GGA-PBEsol predicts that Fe3Pd5 [P4/mmm] (-2.4% uniaxial strain along [100]) has a density of states within about 0.2 eV of the Fermi energy of 0.690 states/eV per atom, a spin polarization ratio near the Fermi energy of -50.10 %, a largest atomic spin magnetic moment of 2.978 μ_B, an E(ε) − E(0) of 6.168 meV/atom and an axial stress under uniaxial loading (tensile positive) of -6.518 GPa.

GGA-PBEsol gives Ca2MgPd4Al3 [P-4m2, No. 115] a calculated VBM–CBM gap of 0.00 eV.

r²SCAN gives Ag6InSn [P-6m2, No. 187] an atomic volume of 18.6 Å³ per atom.

GGA-PBEsol predicts that Nb2FeIr [P4/mmm] (remark: without LO-TO splitting) has a highest Γ-point phonon frequency of 263 cm-1.

GGA-PBEsol gives Al3Sc2In2N7 [I4/mmm, No. 139] (+0.75% equibiaxial strain in (001)) a m_h* (harmonic average over directions) of 0.557 m_0, an E(ε) − E(0) of 1.241 meV/atom and an average of the two in-plane principal stresses (tension taken as positive) of 2.636 GPa.

r²SCAN gives CrB-type NbB (+2% [100] uniaxial strain, lateral dimensions fixed) a density of states within about 0.2 eV of the Fermi energy of 0.233 states/eV per atom, a mean Fermi velocity ⟨v_F⟩ of 5.933 10⁵ m/s, an E(ε) − E(0) of 6.710 meV/atom and an axial stress under uniaxial loading (tensile positive) of 9.349 GPa.

r²SCAN gives ordered Ta0.25Nb0.75P2 [P1, No. 1] (+1.2% equibiaxial strain in (001)) an atomic volume of 16.3 Å³ per atom.

Experimentally, unstrained ZnSe (phase not stated) has a hole mass of 0.6 m_e (300 K, zincblende and wurtzite not distinguished). GLLB-SC gives hexagonal ZnSe (under uniaxial strain of -1.5% in the [1-100] direction) a m_h* (harmonic average over directions) of 0.355 m_0.

RPA@r2SCAN gives Ti3PO2 [P-3m1, No. 164] an E_form of -1.91 eV atom⁻¹.

r2SCAN+SOC gives Hf2MoC2N [Imm2, No. 44] a density of states within about 0.2 eV of the Fermi energy of 0.352 states/eV per atom.

r²SCAN predicts that Ti4Ru5Al [P4/mmm, No. 123] (under uniaxial strain of +1.2% in the [100] direction) has a cell parameter along the c axis of 15.17 angstrom, a calculated density of 8.384 g cm⁻³, an average nearest-neighbor distance ⟨d_NN⟩ of 2.629 angstrom, a d_min(Ru–first shell) of 2.607 angstrom, a d_max from Ru to its first coordination shell of 2.701 angstrom and an avg. transverse strain ε_T of -0.250 %.

HSE predicts that RbNa2P [Pmmn, No. 59] (lattice fixed to that of CsNa2P) has a calculated VBM–CBM gap of 0.64 eV.

r²SCAN gives Co3NiIn12 [Amm2] (at 1.5 GPa) a density of states within about 0.4 eV of the Fermi energy of 0.417 states/eV per atom.

r²SCAN predicts that Ti6Ga2O [Fm-3m, No. 225] has an atomic volume of 14.7 Å³ per atom.

r²SCAN gives Hf2Ti2PdCu [Cmmm, No. 65] (-2.4% equibiaxial strain in (001)) a length of lattice vector a of 4.237 angstrom, a cell length b of 10.89 angstrom, a cell parameter along the c axis of 4.422 angstrom, a calculated density of 10.14 g cm⁻³, an average nearest-neighbor distance ⟨d_NN⟩ of 2.744 angstrom and a d_min(Cu–first shell) of 2.728 angstrom.

rSCAN predicts that InAlNAs [R3m, No. 160] has a density of states within about 0.2 eV of the Fermi energy of 0.082 states/eV per atom.